1. ScPd$_3$(110) on top of BeTe(110): r²SCAN+rVV10 (remark: this method failed a lab check: work of separation) interfacial work of separation 1.89 J/m2
2. Cr(111) on top of Ta$_2$GaC(0001): r²SCAN+rVV10 interfacial work of separation 4.23 J/m2, shortest nearest-neighbour distance across the interface 2.47 Å, Φ(Cr) − Φ(Ta$_2$GaC) -1.37 eV
3. I-43d Cu15Si4(110) on Cmcm HfGe2(010): r²SCAN+rVV10 interfacial work of separation 2.90 J/m2, shortest nearest-neighbour distance across the interface 2.35 Å, Φ(Cu$_{15}$Si$_4$) − Φ(HfGe$_2$) 0.553 eV
4. F-43m ErAuSn(110) on I-42d CuGaS2(101): r²SCAN+rVV10 interfacial work of separation 1.34 J/m2, shortest nearest-neighbour distance across the interface 2.44 Å, interfacial dipole energy -0.793 eV